When MoZr4N4 (I4/m, #87) (+1.5% equibiaxial strain in (001), other strain components zero) is calculated with revTPSS, the D(E) averaged from about 0.2 eV below to about 0.2 eV above E_F is 0.277 states/eV per atom.